Simulation summary

According to r2SCAN+U, TiV2O4 (Fd-3m) has a calculated bandgap of the Li-filled structure of 0.12 eV.
According to r2SCAN+U, ZnCoFe4O8 (R3m) (element: Li) has a calculated bandgap of the Li-filled structure of 0.66 eV.
At the r2SCAN+U level, Ni7O8 (Fm-3m, cubic) (element: Li) shows a calculated bandgap of the Li-filled structure of 0.00 eV.
According to r2SCAN+U, fresnoite-type K2V3O8 has a calculated bandgap of the Li-filled structure of 1.53 eV.